HSE predicts that Nb on Ge's site in GeSi3 (space group P-4m2) (an ordered alloy) has a d_min(Nb–Si), q = +1 of 2.45 angstrom, a Nb displacement from the ideal lattice site, charge state +1 of 0.88 angstrom, a d_min(Nb–Si), q = 0 of 2.46 angstrom, a Nb displacement from the ideal lattice site, charge state 0 of 0.57 angstrom, a d_min(Nb–Si), q = -1 of 2.49 angstrom and a Nb displacement from the ideal lattice site, charge state -1 of 0.03 angstrom.